Computed values

r2SCAN+rVV10 predicts that amorphous Si50Ca40P10 oxide (remark: a learned potential made the glass) has a density of 2.742 g cm⁻³, a Young's modulus of elasticity of 71.2 GPa, an average cation coordination number of 4.90, a mean bond length of 2.005 Å and a formation energy relative to the pure elements of -3.11 eV per atom. r²SCAN predicts that Ta–Ge–Al–O glass (17.9 at.% Ta, 9.6 at.% Ge, 3.4 at.% Al and 69.1 at.% O) (remark: a learned potential made the glass) has an εs of 13.4. r2SCAN+D3 gives AsTeSe glass (atomic ratio As:Te:Se = 35:27.3:37.7) (remark: a learned potential made the glass) an energy of formation (E_form) of 0.0294 eV per atom. r2SCAN+rVV10 gives Hf–Al–Nb–O glass (18.5 at.% Hf, 12.9 at.% Al, 3.5 at.% Nb and 65.1 at.% O) (remark: a learned potential made the glass) a density of 7.027 g cm⁻³, a Young's modulus of elasticity of 145 GPa, an average cation coordination number of 5.71, a mean bond length of 2.005 Å and a formation energy relative to the pure elements of -3.46 eV per atom. r2SCAN with HSE06's shift gives Si–Ba–Al–P–O glass (24.1 at.% Si, 5.7 at.% Ba, 3.5 at.% Al, 2.1 at.% P and 64.5 at.% O) (remark: a learned potential made the glass) a calculated E_Tauc of 6.73 eV and a n(633 nm) of 1.560. r²SCAN predicts that La–Zr–Hf–O glass (24.3 at.% La, 10.1 at.% Zr, 3 at.% Hf and 62.6 at.% O) (remark: a learned potential made the glass) has an εs of 27.2. r2SCAN with HSE06's shift gives amorphous Hf90Al10 oxynitride with 33% N (remark: a learned potential made the glass) a calculated E_Tauc of 3.76 eV and a n(633 nm) of 2.310. r²SCAN gives amorphous Ga70Sn30 oxide (remark: a learned potential made the glass) an εs of 12.6. r2SCAN with HSE06's shift gives SiAsSe glass (atomic ratio Si:As:Se = 29:20:51) (remark: a learned potential made the glass) a n(1550 nm) of 2.428. r2SCAN with HSE06's shift predicts that amorphous Ta52Hf48 oxide (remark: a learned potential made the glass) has a calculated E_Tauc of 4.80 eV and a n(633 nm) of 2.107. r2SCAN+rVV10 gives Al–Mg–Zr–O glass (26.9 at.% Al, 9 at.% Mg, 4.9 at.% Zr and 59.2 at.% O) (remark: a learned potential made the glass) a density of 3.437 g cm⁻³, a Young's modulus of elasticity of 137 GPa, an average cation coordination number of 4.76, a mean bond length of 1.898 Å and a formation energy relative to the pure elements of -3.23 eV per atom. r2SCAN+rVV10 predicts that Si–Li–P–O glass (21.4 at.% Si, 7.1 at.% Li, 7.1 at.% P and 64.3 at.% O) (remark: a learned potential made the glass) has a density of 2.311 g cm⁻³, a Young's modulus of elasticity of 61.9 GPa, an average cation coordination number of 3.96, a mean bond length of 1.671 Å and a formation energy relative to the pure elements of -2.75 eV per atom. r²SCAN gives Ta–Si–Hf–O glass (16 at.% Ta, 9.8 at.% Si, 4.9 at.% Hf and 69.3 at.% O) (remark: a learned potential made the glass) an εs of 11.7. r2SCAN+rVV10 gives amorphous Ge30As29Se41 (remark: a learned potential made the glass) a density of 4.583 g cm⁻³, a Young's modulus of elasticity of 26.5 GPa, a mean coordination number of 2.88, a mean bond length of 2.434 Å and a formation energy relative to the pure elements of -0.0829 eV per atom. r2SCAN+rVV10 predicts that GaGeTeSe glass (atomic ratio Ga:Ge:Te:Se = 6:11:66:17) (remark: a learned potential made the glass) has a density of 5.300 g cm⁻³, a Young's modulus of elasticity of 20.2 GPa, a mean coordination number of 2.49, a mean bond length of 2.652 Å and a formation energy relative to the pure elements of -0.0313 eV per atom. r²SCAN gives Si–Ba–B–La–O glass (14.2 at.% Si, 11 at.% Ba, 10.2 at.% B, 3.9 at.% La and 60.6 at.% O) (remark: a learned potential made the glass) an εs of 8.99.